DFT results

At the HSE06 level, the (001) face of germanium ditelluride (space group C2/c, No. 15) (14.4 Å film) shows a calculated min. direct gap of 1.194 eV.
At the r2SCAN level, AlB2PAs2 (space group Imm2, No. 44) shows a calculated min. direct gap of 1.618 eV.
At the HSE06 level, the (001) face of pyrite-type SiN2 (11.1 Å film) shows a calculated min. direct gap of 4.825 eV.
At the HSE06 level, the (010) face of KGeF2Cl (space group P2_1/m, No. 11) (8.8 Å film) shows a calculated min. direct gap of 4.788 eV.
At the HSEsol level, InBN2 (space group I-42d, No. 122) shows a calculated min. direct gap of 3.095 eV.
According to HSE03, the (010) face of SnGe2SeTe2 (space group Cm, No. 8) (4.2 Å film) (remark: doubtful: the k-mesh, or the interpolation on it, may be too coarse) has a calculated min. direct gap of 1.096 eV.
According to HSE06, the (100) face of ordered GaAs0.5Sb0.5 (space group P2_1, No. 4) (7.6 Å film) has a calculated min. direct gap of 0.606 eV. When bulk GaAs0.5Sb0.5 (alloy, F-43m) is measured, the band gap is 0.81 eV.
At the r2SCAN+SOC level, the (100) face of Cu2GeSTe2 (space group Imm2, No. 44) (4.2 Å film) shows a calculated min. direct gap of 0.954 eV.